[transition-state theory on rev-vdW-DF2 on r2SCAN+rVV10 geometries] amorphous SiO2, one Xe atom (remark: not checked against measurements; a learned potential made the glass; uncertain by an order of magnitude or more; a real film may be far more permeable): log10 P (P in mol m⁻¹ s⁻¹ Pa⁻¹, dilute gas, 25 °C, median of 5 cells) = -57.3, log10 P (P in mol m⁻¹ s⁻¹ Pa⁻¹, dilute gas, 200 °C, median of 5 cells) = -41.5, log10 P (P in mol m⁻¹ s⁻¹ Pa⁻¹, dilute gas, 400 °C, median of 5 cells) = -33.5, log10 P (P in mol m⁻¹ s⁻¹ Pa⁻¹, dilute gas, 900 °C, median of 5 cells) = -25.4